First-principles data

When the complex formed by a Be atom occupying a Ga lattice site and a F atom occupying an O lattice site in beta-Ga₂O₃ (C2/m) (charge 0, at a 4-fold site of Ga and a 3-fold site of O, Cs symmetry) is calculated with PBEsol at r2SCAN's lattice, the interatomic distance d_Be–O from the defect Be, averaged over 3 adjacent O atoms is 1.597 Å and the interatomic distance d_F–Ga from the defect F, averaged over 2 adjacent Ga atoms is 2.043 Å.